NaCu$_2$Se$_2$ (space group P4$_2$/m, #84)
functional: r²SCAN+rVV10
magnetization M: 0.00 μB/atom

CsYO2 (space group P63/mmc)
functional: r²SCAN+rVV10
magnetization M: 0.00 μB/atom

ZrGeO$_4$ (space group I4$_1$/amd, #141)
functional: GGA-PBEsol
magnetization M: 0.00 μB/atom

Li$_3$PdH$_3$ (space group P4/mmm, #123)
functional: GGA-PBEsol
magnetization M: 0.00 μB/atom

NiGaSi (space group F$\bar{4}$3m, #216)
functional: r²SCAN
magnetization M: 0.00 μB/atom

WAl$_2$ (space group Fm$\bar{3}$m, #225)
functional: HSE06
magnetization M: 0.68 μB/atom

NaAg$_4$Sb$_2$ (space group R$\bar{3}$m, #166)
functional: r²SCAN
magnetization M: 0.00 μB/atom

ThN$_6$ (space group P6$_3$/m, #176)
functional: r²SCAN
magnetization M: 0.00 μB/atom

LiLaGeSe4 (space group P21/m)
functional: GGA-PBEsol
magnetization M: 0.00 μB/atom

TiVN3 (space group Cc)
functional: r²SCAN
magnetization M: 0.00 μB/atom

Li$_6$BeO$_4$ (space group P6$_3$mc, #186)
functional: r²SCAN
magnetization M: 0.00 μB/atom

BiHg$_2$BeF$_7$ (space group P1, #1)
functional: r²SCAN
magnetization M: 0.00 μB/atom

Ac4Sb3Br (space group Pm-3m)
functional: r²SCAN+rVV10
magnetization M: 0.00 μB/atom

SrVHO2 (space group P4/mmm)
functional: r²SCAN
magnetization M: 0.00 μB/atom

FeP$_4$ (space group C2/c, #15)
functional: r²SCAN
magnetization M: 0.00 μB/atom

Li$_2$Pd$_2$Sn (space group R$\bar{3}$m, #166)
functional: r²SCAN
magnetization M: 0.00 μB/atom

AgZnAsO4 (space group I-4)
functional: r²SCAN
magnetization M: 0.00 μB/atom

BiInTe$_3$ (space group P2$_1$/m, #11)
functional: r²SCAN+rVV10
magnetization M: 0.00 μB/atom

NbWO$_2$Cl$_6$ (space group Imm2, #44)
functional: r²SCAN+rVV10
remark: the magnetic order is undecided
magnetization M: 0.10 μB/atom

alpha-BaHf(PO$_4$)$_2$
functional: r²SCAN
magnetization M: 0.00 μB/atom

ZnIn$_2$Te$_4$ (space group I$\bar{4}$2m, #121)
functional: r²SCAN+rVV10
magnetization M: 0.00 μB/atom

NbSeS$_2$ (space group P$\bar{1}$, #2)
functional: r²SCAN+rVV10
magnetization M: 0.00 μB/atom

LuThB$_4$ (space group P6/mmm, #191)
functional: GGA-PBEsol
magnetization M: 0.00 μB/atom

KGaSbH (space group P6$_3$mc, #186)
functional: HSE06
magnetization M: 0.00 μB/atom

Sn$_4$Sb$_5$Te$_3$ (space group P$\bar{3}$m1, #164)
functional: r²SCAN+rVV10
magnetization M: 0.00 μB/atom

Hf4C3F2 (space group P-3m1)
functional: r²SCAN+rVV10
magnetization M: 0.00 μB/atom

Ca$_2$MgTeO$_6$ (space group R$\bar{3}$, #148)
functional: r²SCAN
magnetization M: 0.00 μB/atom

CsZnAlS$_3$ (space group Amm2, #38)
functional: r²SCAN
magnetization M: 0.00 μB/atom

Na2LiAs (space group P63/mmc)
functional: r²SCAN
magnetization M: 0.00 μB/atom

Ba$_5$CdSb$_2$ (space group I4/mcm, #140)
functional: r²SCAN+rVV10
magnetization M: 0.07 μB/atom

YHf$_2$TaO$_8$ (space group P2/c, #13)
functional: r²SCAN
magnetization M: 0.00 μB/atom

BiHg$_2$F$_5$ (space group Amm2, #38)
functional: optB86b-vdW
magnetization M: 0.00 μB/atom